Calculated properties

InGaZnO4 (11-20) in No. 160, 6.6 Å thin film by revPBE+D3 => computed smallest direct gap 1.875 eV; vs observed: bulk InGaZnO4 (R-3m): band gap = 3.5 eV (single crystal)
α-AuSe, nanosheet, 1-layer-thick film by PBE+D3 => WF 5.0 eV
molybdite (MoO3), nanosheet, 2 layers thick by rev-vdW-DF2 => ionization potential (IP) 8.7 eV; vs observed: MoO3 (Pnma): ionisation energy = 9.5 eV
Pb3Se2Te (001) in No. 71, 13.2 Å thin film by LAK (remark: doubtful: it includes the strain energy of another functional's geometry) => specific surface energy 0.2 J m-2
hexagonal InGaO3 in No. 194 by DFT (LDA) => computed smallest direct gap 2.037 eV; vs observed: InGaO3 (β-Ga2O3 type, C2/m): band gap = 3.3 eV (approximate)
FeNiSi2 in No. 4 by DFT-PBE => B_0 208 GPa
Hf3S4Se2 in No. 164, neutral interstitial H atom (H_i), periodic cell with 36 atoms by PBE+D3(BJ) => maximum atomic displacement in the host lattice 0.108 Å
fcc In (110), 10.1 Å thin film by DFT-PBE (remark: doubtful) => mean density of states in a window of roughly ±0.2 eV centred on E_F 0.522 states/eV per atom
InAs in P3m1, neutral In interstitial, 36-atom cell, As-rich by DFT-PBEsol (remark: doubtful) => defect formation enthalpy ΔH_f 1.9 eV
Mg2ZnSi3N6 in No. 157 by HSE06+D3(BJ) => computed band-gap energy 2.5 eV
ZrNbO4 in P-4m2 by rSCAN (remark: doubtful) => mean density of states in a window of roughly ±0.4 eV centred on E_F 0.503 states/eV per atom
α-MoB (110), 6.6 Å thin film by DFT-PBEsol => WF 4.8 eV
LaCu4Ni in No. 65 by DFT-PBEsol => average distance between Cu and its 6 nearest neighbours 2.490 Å
WMo2S2Se4, neutral W-on-Se antisite defect (W_Se) (next to 1 Mo and 2 W) in a sheet, vs. pure elements, 27 atoms/cell by PET-OMat-S (machine-learned potential) => defect formation enthalpy ΔH_f 5.5 eV
fluorite-type CoSi2 (111) in No. 225, 9.2 Å thin film by AM05 => WF 5.2 eV; vs observed: CoSi2 (Fm-3m): work function = 4.4 eV (approximate mid-value of reported values)
Ga3V3N8 in No. 6, neutral vanadium vacancy (Vac_V) (site 1 of 3), vs. pure elements, 28 atoms/cell by DFT-PBEsol => defect formation enthalpy ΔH_f 8.1 eV